DFT results

With r²SCAN, we obtain for hexagonal NbP (niobium phosphide) [P6_3/mmc, no. 194] (optimized from the NiAs prototype) (remark: doubtful: it includes the strain energy of another functional's geometry) an energy relative to the I41md structure of 75.55 meV/atom.